DFT-r2SCAN gives HfRhSn (P-62m) an average imaginary part of the interband relative permittivity (800–2500 nm) of 16.
DFT-r2SCAN gives Ta4Ir5 (I4/mmm) an average imaginary part of the interband relative permittivity (800–2500 nm) of 27.